Calculated properties

| formula | symmetry | system | method | remark | result | observed |
|---|---|---|---|---|---|---|
| Mg2ScNbO6 | P4/mmm | - | r²SCAN | - | volume 12.5 Å³/atom | - |
| ZrWS4 | P-6m2, hexagonal | - | PBE+D3(BJ) | - | volume 19.3 Å³/atom | - |
| 51R-silicon carbide | R3m, rhombohedral | -0.75% strain applied along the [0001] axis | r²SCANh | - | calculated smallest direct gap 4.144 eV | unstrained SiC (cubic, F-43m): smallest direct gap 6.0 eV (300 K) |
| In8Zr | I4/mmm, tetragonal | - | PET-OMat-S (machine-learned potential) | - | elastic constant C11 22.01 GPa; elastic constant C12 64.82 GPa; elastic constant C13 33.12 GPa; elastic constant C33 44.90 GPa; elastic constant C44 -24.73 GPa | - |
| C15 Co2Ti | Fd-3m, cubic | +3% strain applied along the [001] axis | optB88-vdW | doubtful: it includes the strain energy of another functional's geometry | energy relative to the unstrained cell 3.267 meV/atom | - |
| CrSnTe3 | - | free-standing 2D crystal, in the GeCrTe3 lattice | PBEsol | - | mean distance to the nearest neighbour 2.724 Å; height between the outermost atoms 3.541 Å; mean distance from the Sn site to its 4 nearest neighbours 2.764 Å | - |
| AlGaAs2 | P3m1 | - | HSE06@PBE | - | calculated smallest direct gap 1.464 eV | - |
| GaS (gallium(II) sulfide) | - | free-standing 2D crystal | PBEsol | - | ionization energy 6.18 eV | - |
| V3MnLi2O8 | P63mc, hexagonal | - | SCAN | - | largest spin moment on one atom 4.175 μB | - |
| ordered Sn0.75Ge0.25Te2 | P2/m, monoclinic | - | LDA+SOC | - | density of states within about 0.4 eV of the Fermi level 0.555 states/eV per atom | - |
| 2H-aluminium phosphide | - | - | GW (G0W0@PBE) | - | calculated smallest direct gap 3.354 eV | AlP (phase not stated): smallest direct gap 3.62 eV (77 K) |
| TiNbV2N4 | P3m1 | -4.5% biaxial strain in the (0001) plane, other dimensions held | r²SCAN | - | density of states within about 0.2 eV of the Fermi level 0.417 states/eV per atom | - |